Q: What does r2SCAN+rVV10 give for SbSCl (Pnma)?
A: The mean energy of the filled chlorine 3p states measured from the valence band edge is -2.56 eV.

Q: What does r2SCAN+rVV10 give for AgIn₂SbTe₂ (I4̄m2, No. 119)?
A: The mean energy of the filled tellurium 5p states measured from the valence band edge is -2.71 eV.

Q: What does r2SCAN meta-GGA give for Rb2Ni3NpS6 (Fmmm)?
A: The mean energy of the filled neptunium 5f states measured from the valence band edge is -1.22 eV, the sulfur 3p occupation number per atom is 4.7 and the mean energy of the filled sulfur 3p states measured from the valence band edge is -3.31 eV.

Task: estimate the r2SCAN+rVV10 result for Cs₂TlAg₃Cl₆ (P4/mmm, No. 123).
Answer: mean energy of the filled silver 4d states measured from the valence band edge -3.59 eV, chlorine 3p occupation number per atom 5.6 and mean energy of the filled chlorine 3p states measured from the valence band edge -3.52 eV

Q: What does r2SCAN+U+rVV10 give for Rb₂CeCuCl₈ (P1̄, No. 2)?
A: The mean energy of the filled copper 3d states measured from the valence band edge is -3.19 eV, the chlorine 3p occupation number per atom is 5.5 and the mean energy of the filled chlorine 3p states measured from the valence band edge is -1.42 eV.

Task: estimate the r2SCAN+U+rVV10 result for MnInIBr₂ (P2₁/m, No. 11).
Answer: mean energy of the filled iodine 5p states measured from the valence band edge -2.21 eV, bromine 4p occupation number per atom 5.5 and mean energy of the filled bromine 4p states measured from the valence band edge -3.07 eV

Task: estimate the r2SCAN+rVV10 result for BaCu₂ZrSe₄ (I222, No. 23).
Answer: mean energy of the filled selenium 4p states measured from the valence band edge -3.08 eV

Q: What does r2SCAN meta-GGA give for Rb₃(B₁₂H₁₂)Br (R3̄m, No. 166)?
A: The mean energy of the filled bromine 4p states measured from the valence band edge is -0.20 eV.

Task: estimate the r2SCAN meta-GGA result for Na₂CuAlAs₂ (Ibam, No. 72).
Answer: mean energy of the filled arsenic 4p states measured from the valence band edge -2.95 eV

Task: estimate the r2SCAN+rVV10 result for Cs₃Pb₂I₃Cl₄ (Immm, No. 71).
Answer: mean energy of the filled iodine 5p states measured from the valence band edge -1.79 eV, chlorine 3p occupation number per atom 5.6 and mean energy of the filled chlorine 3p states measured from the valence band edge -2.44 eV

Task: estimate the r2SCAN+rVV10 result for BaPb₂Sn₃Se₆ (C2/m, No. 12).
Answer: mean energy of the filled tin 5s states measured from the valence band edge -5.74 eV, tin 5p occupation number per atom 1.7, selenium 4p occupation number per atom 4.7 and mean energy of the filled selenium 4p states measured from the valence band edge -2.63 eV

Task: estimate the r2SCAN+rVV10 result for Na₃CdSbSe₄ (P2₁/c, No. 14).
Answer: mean energy of the filled selenium 4p states measured from the valence band edge -1.67 eV

Task: estimate the r2SCAN meta-GGA result for NaBaGaS₃ (Pnma, No. 62).
Answer: mean energy of the filled sulfur 3p states measured from the valence band edge -1.68 eV

Task: estimate the r2SCAN+rVV10 result for cesium tetrabromothallate(III) (CsTlBr₄) (P2₁2₁2₁, No. 19).
Answer: mean energy of the filled bromine 4p states measured from the valence band edge -1.18 eV

Task: estimate the r2SCAN meta-GGA result for Sr₂CuUS₅ (Cmc2₁, No. 36).
Answer: mean energy of the filled sulfur 3p states measured from the valence band edge -2.90 eV

Task: estimate the r2SCAN+rVV10 result for MnAs2S4 (C2/m).
Answer: mean energy of the filled sulfur 3p states measured from the valence band edge -3.39 eV

Task: estimate the r2SCAN+rVV10 result for BaLaCuTeSeS (Pnma, No. 62).
Answer: mean energy of the filled copper 3d states measured from the valence band edge -1.81 eV, tellurium 5s occupation number per atom 1.7, mean energy of the filled tellurium 5s states measured from the valence band edge -10.42 eV, tellurium 5p occupation number per atom 4.9, mean energy of the filled tellurium 5p states measured from the valence band edge -2.08 eV and selenium 4p occupation number per atom 4.9

Task: estimate the r2SCAN+U result for KLiCeI₅ (C2/c, No. 15).
Answer: mean energy of the filled iodine 5p states measured from the valence band edge -1.38 eV

Q: What does r2SCAN+U+rVV10 give for LiTl₂CrCl₆ (P3̄m1, No. 164)?
A: The mean energy of the filled chlorine 3p states measured from the valence band edge is -1.76 eV.

Task: estimate the r2SCAN+rVV10 result for RbSbH₂Br₈ (P1̄, No. 2).
Answer: mean energy of the filled hydrogen 1s states measured from the valence band edge -5.03 eV, bromine 4p occupation number per atom 5.3 and mean energy of the filled bromine 4p states measured from the valence band edge -1.56 eV

Task: estimate the r2SCAN+rVV10 result for CuUSn₂S₅ (Cmc2₁, No. 36).
Answer: mean energy of the filled tin 5s states measured from the valence band edge -5.74 eV, tin 5p occupation number per atom 1.6, sulfur 3p occupation number per atom 4.5 and mean energy of the filled sulfur 3p states measured from the valence band edge -3.42 eV

Task: estimate the r2SCAN+rVV10 result for RbLi₂SbI₆ (R3̄, No. 148).
Answer: mean energy of the filled iodine 5p states measured from the valence band edge -1.49 eV

Q: What does r2SCAN+rVV10 give for PdSnI₄ (C2/c, No. 15)?
A: The mean energy of the filled iodine 5p states measured from the valence band edge is -2.18 eV.

Q: What does r2SCAN+U give for Cs₂AgPuI₆ (C2/m, No. 12)?
A: The mean energy of the filled plutonium 5f states measured from the valence band edge is -0.93 eV, the iodine 5p occupation number per atom is 5.4 and the mean energy of the filled iodine 5p states measured from the valence band edge is -1.70 eV.

Task: estimate the r2SCAN+U+rVV10 result for MnGaBrCl4 (C2/m).
Answer: mean energy of the filled bromine 4p states measured from the valence band edge -1.32 eV, chlorine 3p occupation number per atom 5.4 and mean energy of the filled chlorine 3p states measured from the valence band edge -2.44 eV

Q: What does r2SCAN+U+rVV10 give for PbMnH2Cl8 (C2/m)?
A: The mean energy of the filled hydrogen 1s states measured from the valence band edge is -5.54 eV, the chlorine 3p occupation number per atom is 5.4 and the mean energy of the filled chlorine 3p states measured from the valence band edge is -2.01 eV.

Q: What does r2SCAN meta-GGA give for Na₅GeAs₃ (P2₁/c, No. 14)?
A: The mean energy of the filled arsenic 4p states measured from the valence band edge is -1.50 eV.

Q: What does r2SCAN meta-GGA give for Bi₂MnGeS₆ (R3, No. 146)?
A: The mean energy of the filled germanium 4s states measured from the valence band edge is -9.47 eV, the germanium 4p occupation number per atom is 2.1, the sulfur 3p occupation number per atom is 4.7 and the mean energy of the filled sulfur 3p states measured from the valence band edge is -2.78 eV.

Q: What does r2SCAN+rVV10 give for Rb₃MnSc₂Se₆ (C2/m, No. 12)?
A: The mean energy of the filled selenium 4p states measured from the valence band edge is -2.14 eV.

Q: What does r2SCAN+rVV10 give for KPbMgCl₆ (P3̄1c, No. 163)?
A: The mean energy of the filled chlorine 3p states measured from the valence band edge is -2.23 eV.

Task: estimate the r2SCAN+rVV10 result for K2MgGeTe4 (I-42m).
Answer: mean energy of the filled tellurium 5s states measured from the valence band edge -10.12 eV, tellurium 5p occupation number per atom 4.8 and mean energy of the filled tellurium 5p states measured from the valence band edge -1.52 eV

Task: estimate the r2SCAN+rVV10 result for Rb₂CuPS₄ (Fddd, No. 70).
Answer: mean energy of the filled sulfur 3p states measured from the valence band edge -3.37 eV